compound & symmetry & case & functional & remark & volume [Å³/atom] \\
\hline
NaSnS2 & R-3m & - & r²SCAN & - & 22 \\
Sr2V0.25Sn0.75O4 & I4/mmm & substitutionally disordered alloy & r²SCAN+U & - & 14 \\
Y2.25La0.75Ru & Pnma & substitutionally disordered alloy & r²SCAN & The cell didn't keep the structure that is given, since the atoms of one kind of site moved 0.22 Å together, so its values are those of a distorted form & 28 \\
In2AlP3 & I-4m2 & - & r²SCAN & - & 24 \\
BaCr0.25Co0.75P2O7 & P-1 & substitutionally disordered alloy & r²SCAN+U & - & 13 \\
Cu2ZnGeTe4 & I-4 & - & r²SCAN+rVV10 & - & 27 \\
InGaSe (In content 75%) & P-6m2 & substitutionally disordered alloy & r²SCAN+rVV10 & - & 28 \\
Cd0.743Ge0.257Te & F-43m & substitutionally disordered alloy & r²SCAN+rVV10 & The cell didn't keep the structure that is given, since its atoms moved up to 1.1 Å from their sites, so its values are those of a distorted form & 34 \\